Computed values

Crystal, System, Method, Remark, Energy of the unreacted molecule adjacent to the bond vs. the isolated molecule and guest-free glass [eV]
amorphous SiOₓ with x = 1.75 (modelled as Si40O70), "reaction Si-Si + NH3 → Si-NH2 + H-Si of one molecule with one Si-Si bond, at one 2.37 Å bond picked for a low transition state, with the attacked Si bonded to 3 O and 1 Si, and the leaving Si to 3 O and 1 Si at angles of 107°, 110° and 112° to the bond", PBE0-D3(BJ) on r²SCAN+rVV10 geometries, not checked against measurements; the glass is a bond-switching model, -0.64
amorphous silicon oxycarbide with 9% C and no H (modelled as Si42C10O64), "reaction Si-O + HBr → Si-Br + H-O of one molecule with one Si-O bond, at one 1.63 Å bond picked as typical, with the attacked Si bonded to 4 O, and the leaving O to 2 Si at an angle of 134° to the bond", r²SCAN on r²SCAN+rVV10 geometries, not checked against measurements; the glass is a bond-switching model, -0.06
amorphous LaAlO3, "reaction Al-O + NH3 → Al-NH2 + H-O of one molecule with one Al-O bond, at one 1.76 Å bond picked as typical, with the attacked Al bonded to 4 O, and the leaving O to 2 Al and 1 La at angles of 120° and 134° to the bond", PBE0-D3(BJ) on r²SCAN+rVV10 geometries, not checked against measurements; a learned potential made the glass; other bonds change too; the search is unsure in glasses with a metal, 1.65
a-Al2SiO5, "reaction Al-O + HCl → Al-Cl + H-O of one molecule with one Al-O bond, for cleavage of one 1.92 Å bond selected for a low transition-state energy, where the attacked Al has 5 O neighbors and the departing O has 3 Al neighbors, with angles of 124° and 127° to the bond at that O", r²SCAN on r²SCAN+rVV10 geometries, not checked against measurements; a learned potential made the glass; the search is unsure in glasses with a metal, -0.33
organosilicate glass (SiCOH) with CH2 as a quarter of its bridges (modelled as Si32C16O48H32), "reaction Si-C + HBr → Si-Br + H-C of one molecule with one Si-C bond, at one 1.87 Å bond picked for a low transition state, with the attacked Si bonded to 2 O and 2 C, and the leaving C to 2 H and 2 Si at angles of 108°, 108° and 120° to the bond", r²SCAN+rVV10, not checked against measurements; the glass is a bond-switching model, -0.17
hydrogenated amorphous silicon carbonitride (SiCN:H) with 21% H (modelled as Si46N32C26H28), "reaction Si-N + HCl → Si-Cl + H-N of one molecule with one Si-N bond, at one 1.79 Å bond picked for a low product, with the attacked Si bonded to 1 H and 3 N, and the leaving N to 3 Si at angles of 89° and 120° to the bond", PBE0-D3(BJ) on r²SCAN+rVV10 geometries, not checked against measurements; the glass is a bond-switching model; this glass's gap and easiest reactions may be those of defects, -0.60
a-GeSe, "reaction Ge-Se + NH3 → Ge-NH2 + H-Se of one molecule with one Ge-Se bond, one typical 2.4 Å bond, attacked Ge coordination: 2 Se + 2 Ge, leaving Se coordination: 2 Ge, angle at leaving Se: 94°", r²SCAN+rVV10, not checked against measurements; a learned potential made the glass; other bonds change too, 0.28
Si28B6P4O75 model of BPSG with three B and two P for every 14 Si, "reaction P-O + HCl → P-Cl + H-O of one molecule with one P-O bond, at one 1.57 Å bond between the attacked P (bonded to 4 O) and the leaving O (bonded to 1 P and 1 Si, bond angle 151°), selected for its low transition state", r²SCAN on r²SCAN+rVV10 geometries, not checked against measurements; the glass is a bond-switching model, -0.24
"hydrogenated silicon-rich silicon nitride (SRN, a-SiN:H, H atomic fraction 13%) represented by Si52N56H16", "reaction Si-H + HBr → Si-Br + H2 of one molecule with one Si-H bond, one 1.48 Å bond chosen for a low-energy saddle point, first coordination shell 1 H + 3 N around the attacked Si and 1 Si around the leaving H", rev-vdW-DF2 on r²SCAN+rVV10 geometries, not checked against measurements; the glass is a bond-switching model, -0.40
a-GeS2, "reaction S-S + NH3 → S-NH2 + H-S of one molecule with one S-S bond, d(S–S) = 2.06 Å for a single typical bond, attacked S: 1 S, 1 Ge, leaving S: 1 S, 1 Ge, 94° to the bond", r²SCAN+rVV10, not checked against measurements; a learned potential made the glass; other bonds change too; includes a lasting rearrangement of the glass, -0.33
amorphous hydrogenated silicon with 10 at.% hydrogen content (simulated as H12Si108), "reaction Si-H + NH3 → Si-NH2 + H2 of one molecule with one Si-H bond, bond length 1.51 Å (site chosen for a low product energy), attacked Si bonded to 1 H and 3 Si, leaving H bonded to 1 Si", r²SCAN+rVV10, not checked against measurements; a learned potential made the glass; some cells of the glass have a lower form, -0.01
amorphous SrTiO3, "reaction Sr-O + H2 → Sr-H + H-O of one molecule with one Sr-O bond, at one 2.48 Å bond picked as typical, with the attacked Sr bonded to 6 O, and the leaving O to 1 Ti and 3 Sr at angles of 99°, 110° and 149° to the bond", PBE0-D3(BJ) on r²SCAN+rVV10 geometries, not checked against measurements; a learned potential made the glass; other bonds change too; the search is unsure in glasses with a metal, 0.48
a-Si4O5N2, "reaction Si-O + HCl → Si-Cl + H-O of one molecule with one Si-O bond, site selected as typical, Si–O distance 1.61 Å, first shell of 2 O and 2 N for the attacked Si and 2 Si for the leaving O, Si–O–Si = 167°", r²SCAN on r²SCAN+rVV10 geometries, not checked against measurements; a learned potential made the glass, 0.82
a-InGaZnO4, "reaction Ga-O + H2O → Ga-OH + H-O of one molecule with one Ga-O bond, reaction at Ga in 4-fold O coordination, cleaving a representative 1.84 Å bond to O that is linked to 2 Ga and 1 Zn at 115° and 122° to the cleaved bond", r²SCAN on r²SCAN+rVV10 geometries, not checked against measurements; a learned potential made the glass; other bonds change too; the search is unsure in glasses with a metal, 0.65
a-Zr2Al2O7, "reaction Al-O + H2 → Al-H + H-O of one molecule with one Al-O bond, at one 1.86 Å bond chosen for a low-energy saddle point, where the Al under attack has 5 O neighbours and the leaving O has 2 Al and 2 Zr, its other bonds lying at 90°, 132° and 140° to this one", PBE0-D3(BJ) on r²SCAN+rVV10 geometries, not checked against measurements; a learned potential made the glass; the search is unsure in glasses with a metal, 0.79
a-SnO2, "reaction Sn-O + H2O → Sn-OH + H-O of one molecule with one Sn-O bond, a single typical 2.22 Å bond between the attacked Sn (bound to 7 O) and the leaving O (bound to 3 Sn, angles to the bond 113° and 139°)", rev-vdW-DF2 on r²SCAN+rVV10 geometries, not checked against measurements; a learned potential made the glass; other bonds change too; the search is unsure in glasses with a metal, 0.76
a-MgSiO3, "reaction Mg-O + H2 → Mg-H + H-O of one molecule with one Mg-O bond, low-product bond of 2.02 Å, the attacked Mg in 5-fold O coordination, the leaving O linked to 1 Si and 2 Mg at 91° and 137° to the bond", r²SCAN on r²SCAN+rVV10 geometries, not checked against measurements; a learned potential made the glass; other bonds change too; the search is unsure in glasses with a metal; counted from a lower form of the glass, 0.12
amorphous Al3O3N, "reaction Al-N + H2 → Al-H + H-N of one molecule with one Al-N bond, at one 2.04 Å bond picked for a low transition state, with the attacked Al bonded to 1 O and 3 N, and the leaving N to 4 Al at angles of 107°, 110° and 112° to the bond", r²SCAN+rVV10, not checked against measurements; a learned potential made the glass; the search is unsure in glasses with a metal, 0.67
a-TiSi2O6, "reaction Si-O + H2O → Si-OH + H-O of one molecule with one Si-O bond, attack at Si 4-fold coordinated by O, leaving O linked to 1 Si and 1 Ti with a 140° bond angle, one 1.64 Å bond chosen for low product energy", PBE0-D3(BJ) on r²SCAN+rVV10 geometries, not checked against measurements; a learned potential made the glass; other bonds change too; the search is unsure in glasses with a metal, -0.78
a-GeO2, "reaction Ge-O + HBr → Ge-Br + H-O of one molecule with one Ge-O bond, one scissile bond of 1.74 Å selected for a low-lying transition state, with 4 O around the target Ge and 2 Ge around the leaving O, whose other bond is at 131° to it", r²SCAN+rVV10, not checked against measurements; a learned potential made the glass, -0.26
Si30C10O55H30 supercell representing OSG (SiCOH) with 1 terminal methyl per 3 Si, "reaction Si-CH3 + CH3OH → Si-OCH3 + CH4 of one molecule with one Si-CH3 bond, attack at the Si of one SiO3C1 unit, 1.83 Å bond picked for low saddle-point energy, leaving C attached to 3 H and 1 Si at 108°, 112° and 113° to this bond", PBE0-D3(BJ) on r²SCAN+rVV10 geometries, not checked against measurements; the glass is a bond-switching model, -0.47
a-GeSe2, "reaction Ge-Se + H2S → Ge-SH + H-Se of one molecule with one Ge-Se bond, at one 2.39 Å bond picked as typical, with the attacked Ge bonded to 4 Se, and the leaving Se to 1 Se and 1 Ge at an angle of 102° to the bond", r²SCAN+rVV10, not checked against measurements; a learned potential made the glass; includes a lasting rearrangement of the glass, 0.74
"P-doped silica glass (PSG, atomic P/Si = 1/8, Si32P4O74 supercell)", "reaction P-O + H2S → P-SH + H-O of one molecule with one P-O bond, site selected as typical, P–O distance 1.58 Å, first shell of 4 O for the attacked P and 2 P for the leaving O, P–O–P = 132°", rev-vdW-DF2 on r²SCAN+rVV10 geometries, not checked against measurements; the glass is a bond-switching model, 0.46
a-La2Si2O7, "reaction Si-O + NH3 → Si-NH2 + H-O of one molecule with one Si-O bond, reaction at Si in 4-fold O coordination, cleaving a representative 1.71 Å bond to O that is linked to 2 Si and 1 La at 88° and 127° to the cleaved bond", r²SCAN on r²SCAN+rVV10 geometries, not checked against measurements; a learned potential made the glass; other bonds change too; the search is unsure in glasses with a metal; includes a lasting rearrangement of the glass, 0.79
a-Ta2O5, "reaction Ta-O + CH3OH → Ta-OCH3 + H-O of one molecule with one Ta-O bond, a single typical 2.03 Å bond between the attacked Ta (bound to 6 O) and the leaving O (bound to 3 Ta, angles to the bond 130° and 135°)", rev-vdW-DF2 on r²SCAN+rVV10 geometries, not checked against measurements; a learned potential made the glass; other bonds change too; the search is unsure in glasses with a metal, 0.67
a-As2Se3, "reaction Se-Se + H2O → Se-OH + H-Se of one molecule with one Se-Se bond, at one 2.36 Å bond picked for a low product, with the attacked Se bonded to 1 Se and 1 As, and the leaving Se to 1 Se and 1 As at an angle of 108° to the bond", r²SCAN+rVV10, not checked against measurements; a learned potential made the glass, -0.52
a-SiC:H with 42 at.% H (modeled as Si40C44H60), "reaction Si-C + HBr → Si-Br + H-C of one molecule with one Si-C bond, at a representative 1.92 Å Si–C bond, with the attacked Si coordinated by 4 C, and the leaving C by 2 H and 2 Si at 103°, 109° and 120° to that bond", r²SCAN+rVV10, not checked against measurements; the glass is a bond-switching model, 3.13
"SiOCN (amorphous, 11 at% H, model formula Si40O40N18C10H14)", "reaction Si-N + H2S → Si-SH + H-N of one molecule with one Si-N bond, reaction at one 1.75 Å bond selected for a low product state, where the attacked Si has 2 O and 2 N ligands and the departing N binds 3 Si at 125° and 126° to that bond", rev-vdW-DF2 on r²SCAN+rVV10 geometries, not checked against measurements; the glass is a bond-switching model, -0.56
a-WO3, "reaction W-O + H2S → W-SH + H-O of one molecule with one W-O bond, site selected as typical, W–O distance 2.02 Å, first shell of 5 O for the attacked W and 2 W for the leaving O, W–O–W = 170°", r²SCAN on r²SCAN+rVV10 geometries, "not checked against measurements; a learned potential made the glass; other bonds change too; its cells are open ones, with large voids; the search is unsure in glasses with a metal", -0.51
a-HfAl2O5, "reaction Hf-O + NH3 → Hf-NH2 + H-O of one molecule with one Hf-O bond, one typical reaction site, bond length 2 Å, first shell of the attacked Hf: 7 O, of the leaving O: 1 Al and 2 Hf at 103° and 121° to the bond", r²SCAN+rVV10, not checked against measurements; a learned potential made the glass; the search is unsure in glasses with a metal, 0.65